First-principles data

Within RPBE, a (114)-oriented P3Pd2Pt2Sr2 surface (space group I-4m2) is found to have a H adsorption energy (RPBE) of -0.19 eV, a S adsorption energy (RPBE) of -0.633 eV and a RPBE adsorption energy difference E_ads(H) − E_ads(S) of 0.44 eV.
BaLa4O15Ti4 (space group P3c1) was studied in r2SCAN meta-GGA, where its volume equals 12.7 Å³ per atom.
Bi3Hf4Sb (space group P4mm) (spin-restricted) was studied in r2SCAN+rVV10, where its mass per unit volume equals 12.17 g/cm^3, its atomization energy per atom equals 4.97 eV atom⁻¹ and its total DOS at the Fermi energy equals 0.536 per eV per atom.
K_i in Al2Fe3Si3 (space group P-1) was studied in r2SCAN meta-GGA, where its M_tot(host cell + one K atom) − M_tot(host cell) equals 1 μB.